HSE run on Si4CGe3 [P-4m2], neutral Si vacancy (next to 4 Ge), 64-atom cell, from the pure elements (remark: doubtful: it includes the strain energy of another functional's geometry) finished: formation energy E_f = 1.47 eV
HSE run on Fe6AlGe [P-6m2, No. 187], neutral vacancy on the Fe sublattice (site 1 of 2), 24-atom supercell, elemental reference states (remark: doubtful: it includes the strain energy of another functional's geometry) finished: formation energy E_f = 0.85 eV